HSE06+D3(BJ) run on trigonal ordered NbWS3.5Te0.5 in P3m1, Sb_{Nb} (3-fold site), Sb doping level: 16.7% finished: average DOS within approximately ±0.4 eV of the Fermi level = 0.248 states/eV per atom
hybrid DFT (HSE06) run on rhombohedral Ti5C4O in R-3m finished: average DOS within approximately ±0.4 eV of the Fermi level = 0.295 states/eV per atom
hybrid DFT (HSE06) run on rock-salt ScS in Fm-3m, Mn_{Sc}, substitution level 1/16 (remark: doubtful: it includes the strain energy of another functional's geometry) finished: substitution energy E_sub = 1.8 eV
DFT (PBEsol) run on tetragonal Zn3LaCa2 (110) in P4/mmm, 10.2 Å thick film finished: average DOS within approximately ±0.2 eV of the Fermi level = 0.947 states/eV per atom
DFT (r2SCAN) run on tetragonal Pd7LaAs2 (100) in I4/mmm, 8.3 Å thick film finished: WF = 4.1 eV
r²SCAN+SOC run on tetragonal ordered TiVGe0.5Si0.5 in P4mm finished: average DOS within approximately ±0.4 eV of the Fermi level = 0.553 states/eV per atom
DFT (PBEsol) run on monoclinic Sc2MgCSb in P2/m, Cl_{C}, substitution level 1/6 finished: substitution energy E_sub = 1.0 eV
DFT (LDA) run on monoclinic GeC in P2/m finished: calculated band gap E_g = 0.0 eV
DFT (LDA) run on orthorhombic ordered Sr0.5Ca0.5Ga2O4 in Imm2, neutral Ca_{i}, vs. pure elements, 28 atoms/cell (remark: doubtful: it includes the strain energy of another functional's geometry) finished: defect formation energy = -2.0 eV
r²SCAN+D3(BJ) run on orthorhombic ordered MoS0.5Se1.5 in Pmc21 finished: atomic volume = 20 Å3/atom
DFT (r2SCAN) run on orthorhombic ZnLa2Ca in Immm, neutral La_{Zn}, vs. pure elements, 36 atoms/cell finished: defect formation energy = 1.2 eV
GFN1-xTB (tight binding) run on monoclinic Ge7Si2C3 in Cm, neutral V_{Si} (site 2 of 2), simulation box of 36 atoms finished: average DOS within approximately ±0.4 eV of the Fermi level = 0.235 states/eV per atom
DFT (PBEsol) run on MgTl2SnS4 in I-42m, Ti substituting for Sn, 1 in 4 finished: substitution energy E_sub = -2.4 eV
DFT (PBEsol) run on tetragonal AlHg2AgS4 (100) in I-42m, 5.8 Å thick film finished: electron affinity (EA) = 4.3 eV
PBEsol+SOC run on MnPt2Al4 in R-3m, (0001) surface, 13.5 Å film finished: magnetic moment = 0.3 μB/atom
hybrid DFT (HSE06) run on tetragonal AuTaHf2 (110) in P4/mmm, 11.8 Å thick film finished: WF = 4.3 eV